[OFR2] gamma-Si3N4 (space group Fd-3m), +3.6% shear strain between [001] and [110]: strain energy E_s = 11.24 meV/atom, shear stress = 12.02 GPa
[Stillinger-Weber (force field)] ordered Cd0.5Zn0.5S (space group R3m), -1.6% uniaxial strain along [0001]: strain energy E_s = 2.061 meV/atom, σ (uniaxial, tension positive) = -1.895 GPa
[r2SCAN] BeCd2O3 (space group Imm2), -1.6% biaxial strain in the (001) plane: strain energy E_s = 2.329 meV/atom, avg. in-plane stress (+ = tension) = -1.931 GPa
[rVV10] WMo2Se2Te4 (space group P3m1), +1% biaxial strain in the (0001) plane: strain energy E_s = 2.382 meV/atom, avg. in-plane stress (+ = tension) = 1.474 GPa